DFT results

r²SCAN+rVV10 gives the NbN(100) surface carrying 5.2 adsorbed hydrogen atoms per nm², with no adsorbates beforehand (simulation cell with a 0.78 nm² cross-section parallel to the surface) (remark: a rebuilt layer, which a real surface needn't reach) a Q_Bader (mean, before modification) of surface Nb that ends up bonded to 1 added H of 1.71 e, a mean atoms-in-molecules (AIM) Bader charge after the modification for surface Nb having 1 added H in its coordination shell of 1.56 e, an average backbond length to N before the modification for surface Nb bound to 1 of the added H (intact backbonds only) of 2.205 angstrom and a final mean length of surviving Nb–N back bonds at surface Nb coordinated by 1 added H of 2.197 angstrom.
r²SCAN+rVV10 gives a rutile-type GeO₂(110) slab with 5.6 HF per nm² adsorbed on its originally bare surface (simulation cell with a 1.07 nm² cross-section parallel to the surface) (remark: sensitive to the slab's thickness) a Q_Bader (mean, before modification) of surface O that ends up bonded to 1 added H of -1.23 e, a mean atoms-in-molecules (AIM) Bader charge after the modification for surface O having 1 added H in its coordination shell of -1.25 e, an average backbond length to Ge before the modification for surface O bound to 1 of the added H (intact backbonds only) of 1.787 angstrom and a final mean length of surviving O–Ge back bonds at surface O coordinated by 1 added H of 1.921 angstrom.
r²SCAN+rVV10 gives HCl/a-HfO₂ at 1.7 HCl adsorbed per nm², with 6.7 OH per nm² before adsorption (simulation cell with a 1.20 nm² cross-section parallel to the surface) (remark: a rebuilt layer, which a real surface needn't reach; one patch of a glass that a learned potential made) a Q_Bader (mean, before modification) of surface O that ends up bonded to 1 added H of -1.33 e, a mean atoms-in-molecules (AIM) Bader charge after the modification for surface O having 1 added H in its coordination shell of -1.31 e, an average backbond length to Hf before the modification for surface O bound to 1 of the added H (intact backbonds only) of 2.158 angstrom and a final mean length of surviving O–Hf back bonds at surface O coordinated by 1 added H of 2.300 angstrom.
r²SCAN+rVV10 predicts that the surface formed by adsorbing 7.1 S per nm² on clean NiSi(010) (Miller indices in the Pnma cell whose shortest axis is b) (simulation cell with a 1.13 nm² cross-section parallel to the surface) (remark: a rebuilt layer, which a real surface needn't reach; the starting surface has a lower form) has a Q_Bader (mean, before modification) of surface Ni that ends up bonded to 1 added S of -0.41 e, a mean atoms-in-molecules (AIM) Bader charge after the modification for surface Ni having 1 added S in its coordination shell of -0.20 e, an average backbond length to Si before the modification for surface Ni bound to 1 of the added S (intact backbonds only) of 2.295 angstrom and a final mean length of surviving Ni–Si back bonds at surface Ni coordinated by 1 added S of 2.350 angstrom.
r²SCAN+rVV10 predicts that bare TaN(100) in the cubic structure following hydrogen adsorption, 7.8 × 10¹⁴ cm⁻² H added (simulation cell with a 0.77 nm² cross-section parallel to the surface) (remark: a rebuilt layer, which a real surface needn't reach; r2SCAN+rVV10's magnetism here may be an artefact; the starting surface has a lower form) has a mean q_Bader(Ta) before modification, lifted surface Ta bonded to 3 added H atoms of 1.66 e, a post-modification mean Bader charge, lifted surface Ta bonded to 3 added H of 0.95 e, a Ta–N bond length before modification, averaged over the intact back bonds of raised surface Ta bonded to 3 added H of 2.325 angstrom and an average length of the intact Ta–N back bonds after surface modification (lifted surface Ta bonded to 3 added H) of 2.145 angstrom.
r²SCAN+rVV10 predicts that initially bare amorphous Al2O3, after replacing 5.4 O per nm² by 2 Br each (1.11 nm² cell) (remark: a rebuilt layer, which a real surface needn't reach; one patch of a glass that a learned potential made; the slab may be too thin) has a mean q_Bader(Al) before modification, lifted surface Al bonded to 1 added Br atoms of 2.57 e, a post-modification mean Bader charge, lifted surface Al bonded to 1 added Br of 2.54 e, an Al–O bond length before modification, averaged over the intact back bonds of raised surface Al bonded to 1 added Br of 1.767 angstrom and an average length of the intact Al–O back bonds after surface modification (lifted surface Al bonded to 1 added Br) of 1.805 angstrom.
r²SCAN+rVV10 predicts that Br-substituted H/4H-SiC(0001) (one H atop each outermost Si, 1.0 H per nm² replaced) (simulation cell with a 0.98 nm² cross-section parallel to the surface) (remark: on the hexagonally stacked one of this polytype's two terraces) has a Q_Bader (mean, before modification) of surface Si that ends up bonded to 1 added Br of 2.87 e, a mean atoms-in-molecules (AIM) Bader charge after the modification for surface Si having 1 added Br in its coordination shell of 2.85 e, an average backbond length to C before the modification for surface Si bound to 1 of the added Br (intact backbonds only) of 1.879 angstrom and a final mean length of surviving Si–C back bonds at surface Si coordinated by 1 added Br of 1.870 angstrom.
r²SCAN+rVV10 predicts that bare Ag(111) following bromine adsorption, 13.9 × 10¹⁴ cm⁻² Br added (simulation cell with a 0.86 nm² cross-section parallel to the surface) (remark: a rebuilt layer, which a real surface needn't reach) has a Q_Bader (mean, before modification) of surface Ag that ends up bonded to 1 added Br of 0.01 e, a mean atoms-in-molecules (AIM) Bader charge after the modification for surface Ag having 1 added Br in its coordination shell of 0.11 e, a dbb(Ag–Ag), mean over intact back bonds, before modification, surface Ag bonded to 1 added Br of 2.880 angstrom and a mean bond distance from surface Ag carrying 1 added Br to its back-bonded Ag neighbours, intact bonds, after modification of 2.875 angstrom.
r²SCAN+rVV10 gives the hydroxylated MgO(111) surface (13.1 bridging OH per nm²) after adsorption of 4.4 HCl per nm² (simulation cell with a 0.92 nm² cross-section parallel to the surface) (remark: a rebuilt layer, which a real surface needn't reach) a Q_Bader (mean, before modification) of surface O that ends up bonded to 1 added H of -1.43 e, a mean atoms-in-molecules (AIM) Bader charge after the modification for surface O having 1 added H in its coordination shell of -1.39 e, an average backbond length to Mg before the modification for surface O bound to 1 of the added H (intact backbonds only) of 2.016 angstrom and a final mean length of surviving O–Mg back bonds at surface O coordinated by 1 added H of 2.246 angstrom.
r²SCAN+rVV10 gives TiO₂-terminated tetragonal SrTiO₃(001), initially bare, with 0.8 O per nm² each replaced by 2 Br (simulation cell with a 1.21 nm² cross-section parallel to the surface) a Q_Bader (mean, before modification) of surface Ti that ends up bonded to 1 added Br of 2.29 e, a mean atoms-in-molecules (AIM) Bader charge after the modification for surface Ti having 1 added Br in its coordination shell of 2.23 e, an average backbond length to O before the modification for surface Ti bound to 1 of the added Br (intact backbonds only) of 1.926 angstrom and a final mean length of surviving Ti–O back bonds at surface Ti coordinated by 1 added Br of 1.929 angstrom.
r²SCAN+rVV10 predicts that initially pristine α-MoO₃(010) with HBr adsorbed at 10.8 nm⁻² (simulation cell with a 1.29 nm² cross-section parallel to the surface) (remark: a rebuilt layer, which a real surface needn't reach; the slab may be too thin) has a Q_Bader (mean, before modification) of surface O that ends up bonded to 1 added H of -0.99 e, a mean atoms-in-molecules (AIM) Bader charge after the modification for surface O having 1 added H in its coordination shell of -1.17 e, an average backbond length to Mo before the modification for surface O bound to 1 of the added H (intact backbonds only) of 1.938 angstrom and a final mean length of surviving O–Mo back bonds at surface O coordinated by 1 added H of 1.961 angstrom.
r²SCAN+rVV10 gives Ge(100)-(2×1) slab, one OH plus one H per dimer, every OH on the same row side, after F substitution of 0.8 OH per square nanometre (simulation cell with a 1.28 nm² cross-section parallel to the surface) a Q_Bader (mean, before modification) of surface Ge that ends up bonded to 1 added F of 0.65 e, a mean atoms-in-molecules (AIM) Bader charge after the modification for surface Ge having 1 added F in its coordination shell of 0.66 e, a dbb(Ge–Ge), mean over intact back bonds, before modification, surface Ge bonded to 1 added F of 2.469 angstrom and a mean bond distance from surface Ge carrying 1 added F to its back-bonded Ge neighbours, intact bonds, after modification of 2.468 angstrom.
r²SCAN+rVV10 predicts that hydroxylated bixbyite Y₂O₃ (111) surface, bridging OH density 3.1 nm⁻², following replacement of 1.0 OH nm⁻² by Br (simulation cell with a 1.94 nm² cross-section parallel to the surface) has a Q_Bader (mean, before modification) of surface Y that ends up bonded to 1 added Br of 2.23 e, a mean atoms-in-molecules (AIM) Bader charge after the modification for surface Y having 1 added Br in its coordination shell of 2.21 e, an average backbond length to O before the modification for surface Y bound to 1 of the added Br (intact backbonds only) of 2.276 angstrom and a final mean length of surviving Y–O back bonds at surface Y coordinated by 1 added Br of 2.264 angstrom.
r²SCAN+rVV10 predicts that Br-covered (3.8 per nm²) rearranged C54-TiSi₂(001), starting from the bare surface (simulation cell with a 1.57 nm² cross-section parallel to the surface) (remark: a rebuilt layer, which a real surface needn't reach) has a Q_Bader (mean, before modification) of surface Ti that ends up bonded to 1 added Br of 1.26 e, a mean atoms-in-molecules (AIM) Bader charge after the modification for surface Ti having 1 added Br in its coordination shell of 1.36 e, a mean interatomic distance prior to modification along the retained back-bonds to Si and Ti neighbours, for surface Ti later bound to 1 newly introduced Br of 2.636 angstrom and an average length of intact back bonds to Si and Ti after modification, for surface Ti bonded to 1 added Br of 2.706 angstrom.